Task: estimate the DFT-r2SCAN result for the (11-20) surface of TaWSi4 (space group P6422).
Answer: surface energy 2.2 J/m2